Computed values

compound & symmetry & method & ħω_max [meV] \\
\hline
C14 Laves phase Mg$_2$Cu$_3$Si & - & DFT-r2SCAN & 46 \\
half-Heusler MgCuSb & F-43m & DFT-r2SCAN & 33 \\